DFT results

According to HSE06 hybrid DFT, Sn on Si's site next to interstitial N in diamond cubic Si (Fd-3m) (charge 0, spin 1/2, about Cs symmetry, nucleus: Si with 1 N at 1.73 Å and 3 Si at 2.29 to 2.65 Å, with the most spin) (remark: sensitive to the k-mesh) has a Voronoi atomic spin population ρ of 0.375 electrons, a s-orbital spin population in the atom's PAW sphere of 0.023 electrons, a Np↑ − Np↓ in the atom's PAW sphere of 0.130 electrons and a d contribution to the site's PAW-sphere spin magnetisation of 0.002 electrons.